First-principles data

At the optB88-vdW//r2SCAN+rVV10 level, the reaction [C6H6N]* + HfCp2Cl2 → Cl* + [C6H6N]Hf(C5H5)2Cl (HfCp2Cl2 = dichlorobis(cyclopentadienyl)hafnium) at a full inhibitor layer of aniline (bound by aniline → C6H6N* + ½ H2; 5.4 per nm²) on pristine Cu(111) (surface cell area 1.48 nm²) (remark: not checked against measurements; a surface atom is drawn up, over an unknown barrier) shows a ΔE, separated reactants → adsorbed products of 0.04 eV and a reaction energy from the separated reactants to the separated products of 1.42 eV.